Calculated properties

[scalar-relativistic r2SCAN] free pair of neutral magnesium and sulfur atoms, lowest electronic state found, relative to the separate atoms (remark: not checked against measurements): pair potential V(r) at r = 0.125 Å = 9827.5 eV, pair potential V(r) at r = 0.15 Å = 7230.6 eV, pair potential V(r) at r = 0.2 Å = 4236.0 eV, pair potential V(r) at r = 0.25 Å = 2662.0 eV, pair potential V(r) at r = 0.3 Å = 1778.5 eV, pair potential V(r) at r = 0.35 Å = 1256.3 eV